Calculated properties

monoclinic zirconium dioxide, H_i-H_i, charge -1, spin 1/2, about C1 symmetry, nucleus: Zr with 7 O at 2.08 to 2.26 Å, 3.24 Å from the atom with the most spin by PBEsol on HSE06 geometries (remark: hardly checked against measurements for such a metal; this charge is never the stable one; much of the isotropic part may be the PAW potential's error; the isotropic part is numerically unsure by about 3 MHz; the orbital term is left out, and may be large; the isotropic part lacks core polarization) => isotropic component of the ⁹¹Zr hyperfine tensor 18.4 MHz